With PET-OMat-S (machine-learned potential), we obtain for the L11 CuNi (101̄0) surface (3.6 Å thick film) a γ_surf of 2.1 J m-2.
With RPBE, we obtain for the (110) surface of InBi (F-43m) (14.5 Å film) (remark: doubtful: it includes the strain energy of another functional's geometry) a γ_surf of 0.2 J m-2.
Calculations on the (001) surface of BeO (P42/mnm) (6.7 Å film) with SevenNet-l3i5+D3(BJ) (machine-learned potential) yield a γ_surf of 2.1 J m-2.
With PET-OMat-S (machine-learned potential), we obtain for the Al₂CoPtRu₂ (110) surface (P4mm, No. 99) (8.2 Å thick film) a γ_surf of 1.8 J m-2.